With MVS, we obtain for Ag9 Pd1 in P4/m, tetragonal a near-Fermi-level density of states (DOS, window half-width ≈ 0.2 eV) of 0.243 states/eV per atom.
With rVV10, we obtain for Co2Cu3Ni3 in Pm a near-Fermi-level density of states (DOS, window half-width ≈ 0.2 eV) of 0.995 states/eV per atom, a spin polarization near the Fermi level of -67.45 % and a maximum atom-resolved spin moment of 1.644 μB.
Calculations on a sheet of Nb2S3Te with PBEsol yield a near-Fermi-level density of states (DOS, window half-width ≈ 0.2 eV) of 0.785 states/eV per atom.
With WC, we obtain for Al1 Co1 Pt1 Zr1 in F-43m, cubic (on the lattice of TiCoPtAl) a near-Fermi-level density of states (DOS, window half-width ≈ 0.2 eV) of 0.838 states/eV per atom, a mean magnitude of the group velocity on the Fermi surface of 2.958 10⁵ m/s, a spin polarization near the Fermi level of -21.71 % and a maximum atom-resolved spin moment of 0.858 μB.
Calculations on V3PtB4 in Pmmm (+3% biaxial strain in the (001) plane, other dimensions held) with SOGGA yield a near-Fermi-level density of states (DOS, window half-width ≈ 0.2 eV) of 0.796 states/eV per atom.
With PBEsol, we obtain for Mg1 Mn2 Rh3 in P4/mmm, tetragonal a near-Fermi-level density of states (DOS, window half-width ≈ 0.2 eV) of 0.817 states/eV per atom, a spin polarization near the Fermi level of 72.78 % and a maximum atom-resolved spin moment of 3.214 μB.
With PBEsol, we obtain for Cr1 Ni1 P1 Pt4 in P4/mmm, tetragonal a near-Fermi-level density of states (DOS, window half-width ≈ 0.2 eV) of 0.875 states/eV per atom, a spin polarization near the Fermi level of 85.05 %, a VRH shear modulus G of 79.23 GPa, an E_Hill of 214.0 GPa, a second-order elastic constant C11 of 327.3 GPa and a second-order elastic constant C12 of 220.5 GPa.
Calculations on Al4 Ir1 Ni2 Pt1 in I4mm, tetragonal (+3% uniaxial strain along [110]) with r2SCAN yield a near-Fermi-level density of states (DOS, window half-width ≈ 0.2 eV) of 0.454 states/eV per atom, a strain energy of 2.323 meV per atom and an applied uniaxial stress (σ > 0 for tension) of 1.426 GPa.
With optPBE-vdW, we obtain for Ga2 Se2 Te1 in R3m, rhombohedral (on the lattice of Sb2Se2Te) a near-Fermi-level density of states (DOS, window half-width ≈ 0.2 eV) of 0.540 states/eV per atom.
With r2SCAN, we obtain for Pd3Cu3Au2 in Cmmm a near-Fermi-level density of states (DOS, window half-width ≈ 0.2 eV) of 0.405 states/eV per atom.
Calculations on Fe4 Mn1 Ni1 Pd2 in P4/mmm, tetragonal (+1.2% uniaxial strain along [100]) with TPSS yield a near-Fermi-level density of states (DOS, window half-width ≈ 0.2 eV) of 0.710 states/eV per atom, a spin polarization near the Fermi level of -49.25 % and a maximum atom-resolved spin moment of 3.257 μB.
With MVS, we obtain for Pb1 Th1 in P4/mmm, tetragonal a near-Fermi-level density of states (DOS, window half-width ≈ 0.2 eV) of 0.607 states/eV per atom and a mean magnitude of the group velocity on the Fermi surface of 4.835 10⁵ m/s.
Calculations on Ge1 In3 N1 in Pm-3m, cubic (at 12 GPa) with HSE06 yield a near-Fermi-level density of states (DOS, window half-width ≈ 0.2 eV) of 0.135 states/eV per atom.
Calculations on VTaGe in I4/mmm (on the lattice of HfTaGe) with r2SCAN yield a near-Fermi-level density of states (DOS, window half-width ≈ 0.2 eV) of 0.836 states/eV per atom, a spin polarization near the Fermi level of 39.26 % and a maximum atom-resolved spin moment of 2.176 μB.
Calculations on ZrCoZn5 in P4/mmm (-2.4% biaxial strain in the (001) plane, other dimensions held) with PBEsol yield a near-Fermi-level density of states (DOS, window half-width ≈ 0.2 eV) of 0.673 states/eV per atom, a strain energy of 14.06 meV per atom and an average of the two in-plane principal stresses (tension taken as positive) of -6.160 GPa.
With OFR2, we obtain for Pt5 Sb1 Sn1 in P4/mmm, tetragonal (at 6 GPa) a near-Fermi-level density of states (DOS, window half-width ≈ 0.2 eV) of 0.409 states/eV per atom.
Calculations on Al1 Sr2 Zn3 in P-6m2, hexagonal (+2% biaxial strain in the (11-20) plane, other dimensions held) with PBEsol yield a near-Fermi-level density of states (DOS, window half-width ≈ 0.2 eV) of 0.653 states/eV per atom and an average of the two in-plane principal stresses (tension taken as positive) of 1.748 GPa.
Calculations on Fe1 Ti5 in Cmmm, orthorhombic with HSE12s yield a near-Fermi-level density of states (DOS, window half-width ≈ 0.2 eV) of 0.695 states/eV per atom.
Calculations on In1 Sb2 Sn1 in P4/mmm, tetragonal with optB88-vdW (remark: doubtful: the k-mesh, or the interpolation on it, may be too coarse) yield a near-Fermi-level density of states (DOS, window half-width ≈ 0.2 eV) of 0.632 states/eV per atom and a mean magnitude of the group velocity on the Fermi surface of 7.307 10⁵ m/s.
With r2SCAN, we obtain for Al1 Co1 Ga1 Y1 in Cmc21, orthorhombic a near-Fermi-level density of states (DOS, window half-width ≈ 0.2 eV) of 0.723 states/eV per atom, a VRH shear modulus G of 48.92 GPa, an E_Hill of 125.9 GPa, a Poisson's ratio (Voigt–Reuss–Hill average) of 0.286, a polycrystalline P-wave velocity of 5.288 km s⁻¹ and a transverse acoustic velocity vT in polycrystalline form of 2.893 km s⁻¹.
Calculations on Cu1 Si1 in Immm, orthorhombic with r2SCAN+rVV10 yield a near-Fermi-level density of states (DOS, window half-width ≈ 0.2 eV) of 0.241 states/eV per atom and a mean magnitude of the group velocity on the Fermi surface of 8.627 10⁵ m/s.
With r2SCAN, we obtain for As2 Ga3 P1 in Immm, orthorhombic (on the lattice of In3PAs2) a near-Fermi-level density of states (DOS, window half-width ≈ 0.2 eV) of 0.603 states/eV per atom.
Calculations on RbGeO in I4/mmm with r2SCAN yield a near-Fermi-level density of states (DOS, window half-width ≈ 0.2 eV) of 0.172 states/eV per atom.
Calculations on Pb1 Sn1 Te3 Zn1 in I4mm, tetragonal with LDA yield a near-Fermi-level density of states (DOS, window half-width ≈ 0.2 eV) of 0.201 states/eV per atom.